Calculated properties

Calculations on a Ga atom (bonded to 4 O; 3.57 Å from the defect) at an O vacancy holding one H (charge +1; as H on metal; the missing O was bonded to 2 Ga and 1 Zn; nearest metals Ga at 1.7 Å, Zn at 1.8 Å, Ga at 3.0 Å, Zn at 3.3 Å and Ga at 3.5 Å) in amorphous Ga-Zn oxide (Ga:Zn = 2:1) with HSE06 on r2SCAN geometries (remark: such values missed their lab check; a learned potential made the glass) yield a ⁷¹Ga quadrupolar coupling constant C_Q of -7.1 MHz.
With r2SCAN ΔSCF on r2SCAN+rVV10 geometries, we obtain for a surface O atom (bonded to H and Al, and to Ta of the adsorbate; donating 2 H bonds to O; 0.3 Å above the adsorbate-free surface's top heavy atom) beside intact adsorbed Ta(OEt)5 on hydroxyl-covered (0001) face of alpha-Al2O3 bearing 15.3 bridged OH groups per square nanometre (adsorbed at a surface density of 0.73 × 10¹⁴ per cm²) (remark: its lab check passed, but had no case like this) a binding energy E_b of the oxygen 1s level with respect to the vacuum level of the surface without adsorbates (calibrated to one measured line) of 536.08 eV, a ΔBE(O 1s) vs. the substrate peak of 1.83 eV, an initial-state O 1s chemical shift referenced to the substrate signal of 1.74 eV and a final-state (screening) contribution to the O 1s binding energy shift from the substrate line of 0.09 eV.